DFT results

When Y2Mn2FeCoGe4 (space group C222) is calculated with LDA (remark: doubtful: the result may owe much to the strain of another method's geometry), the max. atomic spin moment m_s is 2.552 Bohr magnetons.